MACE-MPA-0 (machine-learned potential) gives the nickel tin antimonide Ni$_{3}$Sn$_{2}$Sb$_{2}$ (No. 8) ((001) biaxial strain, ε = +1.5%) a strain energy per atom of 3.631 meV atom⁻¹ and an average in-plane normal stress (+ tensile, − compressive) of 2.051 GPa.
PET-OMat-S (machine-learned potential) predicts that the copper oxide Cu$_{2}$O (No. 224) ([001]–[110] shear strain: +4.5%) has a strain energy per atom of -0.661 meV atom⁻¹ and a shear stress of -0.499 GPa.
DFT (r2SCAN) gives beta-BaCu$_{2}$S$_{2}$ (uniaxially strained by +2% along [100]) a strain energy per atom of 2.642 meV atom⁻¹ and a uniaxial normal stress (compression negative) of 2.302 GPa.
DFT (LDA) gives In$_{2}$Ga$_{2}$Sb$_{3}$P (No. 160) (uniaxially strained by +4.5% along [11$\bar{2}$0]) (remark: doubtful: it includes the strain energy of another functional's geometry) a strain energy per atom of 19.79 meV atom⁻¹.
PET-OMat-S (machine-learned potential) predicts that alpha-CaF$_{2}$ ((001) biaxial strain, ε = -1%) has a strain energy per atom of 1.554 meV atom⁻¹ and an average in-plane normal stress (+ tensile, − compressive) of -1.800 GPa.
MACE-MPA-0 (machine-learned potential) gives the tantalum niobium nitride TaNb$_{2}$N$_{3}$ (No. 38) (uniaxially strained by +2% along [100]) a strain energy per atom of 5.922 meV atom⁻¹ and a uniaxial normal stress (compression negative) of 8.924 GPa.
PET-OMat-S (machine-learned potential) predicts that the indium gallium zinc oxide InGaZnO$_{4}$ (No. 160) (uniaxially strained by +0.75% along [1$\bar{1}$00]) has a strain energy per atom of 0.310 meV atom⁻¹ and a uniaxial normal stress (compression negative) of 1.107 GPa.
PET-OMat-S (machine-learned potential) predicts that an atomically thin sheet of ordered W$_{0.5}$Mo$_{0.5}$Te$_{2}$ (under an in-plane biaxial strain of +1.6%) has a strain energy per atom of 6.075 meV atom⁻¹ and an avg. in-plane σ$_{2D}$ (tension > 0) of 1.598 N/m.
PET-OMat-S (machine-learned potential) gives InAl2N3 (P3m1) (+1% uniaxial strain along [11-20]) a strain energy per atom of 0.921 meV atom⁻¹ and a uniaxial normal stress (compression negative) of 2.323 GPa.
DFT-PBEsol predicts that a sheet of Zr2Se3S (-1.5% biaxial strain in its plane) has a strain energy per atom of 5.003 meV atom⁻¹ and an avg. in-plane σ$_{2D}$ (tension > 0) of -1.341 N/m.
SevenNet-l3i5+D3(BJ) (machine-learned potential) gives In4TeSe2S (P3m1) (-3.6% uniaxial strain along [1-100], other dimensions held) a strain energy per atom of 6.619 meV atom⁻¹ and a uniaxial normal stress (compression negative) of -1.968 GPa.
GFN1-xTB (tight binding) gives Ga6Al2NP7 (Pm) (-1.6% biaxial strain in the (100) plane) a strain energy per atom of 4.884 meV atom⁻¹ and an average in-plane normal stress (+ tensile, − compressive) of -2.372 GPa.